Na$_{8}$ZrO$_{6}$ [R-3]; HSE06; calculated least direct gap: 4.47 eV; calculated band gap with spin-orbit coupling: 4.35 eV
Ba$_{4}$IrO$_{6}$ [R-3c]; r2SCAN; density: 7.25 g/cm³; energy above competing phases: -9 meV/atom; cohesive energy: 5.32 eV/atom